Computed values

(100) Li2AgSb surface in Cmcm, 12.1 Å film by SCAN (remark: doubtful: it includes the strain energy of another functional's geometry) => surface energy 0.4 J/m2
(11-20) MgSiN2 surface in R-3m, 7.1 Å film by PET-MAD-S 1.6 (machine-learned potential) => surface energy 2.7 J/m2
(11-20) ordered AlP0.6Sb0.4 surface in R3m, 6.1 Å film by PET-MAD-S 1.6 (machine-learned potential) => surface energy 0.7 J/m2
(001) orthorhombic PtSi surface, 5.9 Å film by SevenNet-l3i5 (machine-learned potential) => surface energy 1.2 J/m2
(010) CsNC surface in Amm2, 14.4 Å film by r2SCAN => surface energy 0.2 J/m2
ScInAl2N4 in Imma, (110) surface, 4.3 Å film by PBEsol => surface energy 1.1 J/m2
(11-20) ordered FeSe0.5Te0.5 surface in P-6m2, 8.0 Å film by PET-OMat-S (machine-learned potential) => surface energy 0.2 J/m2
(010) Ta2WCN2 surface in Amm2, 4.6 Å film by PET-OMAD-S (machine-learned potential) => surface energy 3.2 J/m2
(001) orthorhombic SrCuO2 surface, 8.0 Å film by optB86b-vdW (remark: doubtful: it includes the strain energy of another functional's geometry) => surface energy 1.0 J/m2
MgHf2O5 in Cmcm, (010) surface, 10.3 Å film by PW91 (remark: doubtful: it includes the strain energy of another functional's geometry) => surface energy 1.7 J/m2
(11-20) ordered AlP0.5Sb0.5 surface in R3m, 12.4 Å film by PBE => surface energy 0.5 J/m2
(11-20) InAlNSb surface in P3m1, 3.9 Å film by PET-OMat-S (machine-learned potential) => surface energy 0.1 J/m2
(111) B32 LiCd surface, 11.5 Å film by PET-OMat-S (machine-learned potential) => surface energy 0.9 J/m2
(110) ordered In0.5Ga0.5N surface in I-42d, 6.8 Å film by PBE => surface energy 1.4 J/m2
(11-20) YAlN2 surface in P3m1, 8.6 Å film by PET-MAD-S 1.6+D3(BJ) (machine-learned potential) => surface energy 1.1 J/m2
(001) MoSi2-type Hf2Cu surface, 22.0 Å film by PET-OMAD-S (machine-learned potential) => surface energy 2.3 J/m2